DFT results

Tl2Mo4O13 [R3, No. 146] by r2SCAN+U -> formation energy -1.79 eV/atom
Pb3Bi2Te6 [Cmcm, No. 63] by r2SCAN+rVV10 -> minimum optical vibrational frequency -18 cm^-1, maximum zone-center phonon frequency with LO-TO splitting 143 cm^-1
kesterite Ag2ZnSnTe4, temperature: 300 by DFT-r2SCAN -> lattice contribution to the thermal conductivity at room temperature, maximized over direction (Boltzmann equation, r2SCAN functional) 1.76 W/m-K, Tr(κ_L)/3 of the isotopically pure material at room temperature (BTE, r2SCAN functional) 1.69 W/m-K, four-phonon contribution to the total scattering rate of heat-carrying phonons at room temperature (BTE, r2SCAN) 25.9 %, r2SCAN BTE mean free path Λ_50 at 50% thermal conductivity accumulation at room temperature 110.6 nm, aa component of the lattice thermal conductivity tensor at room temperature (BTE with r2SCAN force constants) 1.65 W/m-K, κ_L along b at room temperature (r2SCAN, phonon BTE) 1.65 W/m-K
Zn4SbTe2I [I-42m, No. 121], temperature: 900, bands: hse06, carriers: electrons, doping: 19 by strained cells' levels (r2SCAN, without spin-orbit coupling) -> conduction-band deformation potential 6.3 eV